{"formula": "ordered Ta0.25Nb0.75VO5", "sg": "Pm", "xc": "DFT-r2SCAN", "electron mass (at 8° from a) [m_e]": 0.70, "electron mass (at 8° from the normal to the ab plane) [m_e]": 0.84, "electron mass (along b) [m_e]": 0.88}
{"formula": "TlLa2NpO8", "sg": "P2/m", "xc": "DFT-r2SCAN", "electron mass (along a) [m_e]": 1.7}
{"formula": "CaY2SnO6", "sg": "R-3", "xc": "DFT-r2SCAN", "electron mass (in the ab plane) [m_e]": 0.50, "electron mass (along c) [m_e]": 0.39}
{"formula": "C4H20MnN4Te2", "sg": "C2/c", "xc": "r2SCAN+rVV10", "electron mass (at 5° from c) [m_e]": 4.7, "electron mass (along b) [m_e]": 5.0, "electron mass (at 5° from the normal to the bc plane) [m_e]": 30}
{"formula": "KCaAsCl6", "sg": "P312", "xc": "r2SCAN+rVV10", "electron mass (in the ab plane) [m_e]": 2.1, "electron mass (along c) [m_e]": 1.2}
{"formula": "C20H6F10N2", "sg": "P-1", "xc": "r2SCAN+rVV10", "electron mass (at 26° from the normal to the bc plane) [m_e]": 0.64, "electron mass (at 14° from [1−10]) [m_e]": 1.7, "electron mass (at 14° from the normal to the ab plane) [m_e]": 12}
{"formula": "FrAgF5", "sg": "Immm", "xc": "DFT-r2SCAN", "electron mass (along a) [m_e]": 0.049, "electron mass (along c) [m_e]": 11, "electron mass (along b) [m_e]": 36}
{"formula": "LiNd6O4(BO3)3F2", "sg": "C2/c", "xc": "DFT-r2SCAN", "electron mass (along b) [m_e]": 1.1, "electron mass (along a) [m_e]": 1.4, "electron mass (normal to the ab plane) [m_e]": 8.4}
{"formula": "SrMg14CoO16", "sg": "Pmmm", "xc": "r2SCAN+U", "electron mass (along b) [m_e]": 45}
{"formula": "LaPd2F8", "sg": "C2/m", "xc": "DFT-r2SCAN", "electron mass (along b) [m_e]": 40, "electron mass (at 18° from [10−1]) [m_e]": 46}
{"formula": "TlRuF5", "sg": "C2/c", "xc": "DFT-r2SCAN", "electron mass (along a) [m_e]": 9.1, "electron mass (normal to the ab plane) [m_e]": 12}
{"formula": "SrCaMnTiO6", "sg": "P4mm", "xc": "r2SCAN+U", "electron mass (in the ab plane) [m_e]": 0.28}
{"formula": "ordered Ba0.5Sr0.5Al2O4", "sg": "P-31m", "xc": "DFT-r2SCAN", "electron mass (in the ab plane) [m_e]": 0.43, "electron mass (along c) [m_e]": 0.42}
{"formula": "Cs2KPu3O12", "sg": "R-3m", "xc": "DFT-r2SCAN", "electron mass (in the ab plane) [m_e]": 1.5}
{"formula": "Pb2TeI2", "sg": "P-3m1", "xc": "r2SCAN+rVV10", "electron mass (in the ab plane) [m_e]": 0.21, "electron mass (along c) [m_e]": 2.1}
{"formula": "Ag3Mg2RuO6", "sg": "C2/m", "xc": "DFT-r2SCAN", "electron mass (normal to the ab plane) [m_e]": 1.8, "electron mass (along a) [m_e]": 2.3, "electron mass (along b) [m_e]": 2.9}
{"formula": "ordered Cs0.5Li0.5NH2SO3", "sg": "P-1", "xc": "DFT-r2SCAN", "electron mass (at 16° from [1−11]) [m_e]": 0.52, "electron mass (at 27° from [110]) [m_e]": 0.54, "electron mass (at 13° from [1−1−1]) [m_e]": 0.56}
{"formula": "LaFeO2(O2)", "sg": "P-1", "xc": "r2SCAN+U", "electron mass (at 20° from the normal to the bc plane) [m_e]": 2.1, "electron mass (at 18° from b) [m_e]": 6.3, "electron mass (at 4° from the normal to the ab plane) [m_e]": 15}
{"formula": "CuMg30MnO32", "sg": "P4/mmm", "xc": "r2SCAN+U", "electron mass (in the ab plane) [m_e]": 8.9}
{"formula": "Be4H7Br", "sg": "Pmn2_1", "xc": "DFT-r2SCAN", "electron mass (along a) [m_e]": 0.42, "electron mass (along b) [m_e]": 0.75, "electron mass (along c) [m_e]": 0.99}
{"formula": "YPTe", "sg": "Pnma", "xc": "DFT-r2SCAN", "electron mass (along a) [m_e]": 0.24, "electron mass (along b) [m_e]": 0.63, "electron mass (along c) [m_e]": 3.1}
{"formula": "Rb3Cd2NiF9", "sg": "P-3m1", "xc": "r2SCAN+U", "electron mass (in the ab plane) [m_e]": 0.48, "electron mass (along c) [m_e]": 0.49}
{"formula": "MgHfTeO6", "sg": "P-31c", "xc": "DFT-r2SCAN", "electron mass (in the ab plane) [m_e]": 0.51, "electron mass (along c) [m_e]": 0.97}
{"formula": "SrLa4ON4", "sg": "I4/m", "xc": "DFT-r2SCAN", "electron mass (in the ab plane) [m_e]": 0.55, "electron mass (along c) [m_e]": 0.44}